B2 HfRu (Pm-3m) by DFT-r2SCAN → permittivity at 633 nm (ε1) 7.6, permittivity at 633 nm (ε2) 25
PtLuAs (P6₃/mmc, no. 194) by DFT-r2SCAN → permittivity at 633 nm (ε1) 1.7, permittivity at 633 nm (ε2) 16
Al₅PtPdCa (Imm2, no. 44) by DFT-r2SCAN → permittivity at 633 nm (ε1) -3.7, permittivity at 633 nm (ε2) 18
Al₃Co₄Ti (I4/mmm, no. 139) by DFT-r2SCAN → permittivity at 633 nm (ε1) 9.8, permittivity at 633 nm (ε2) 15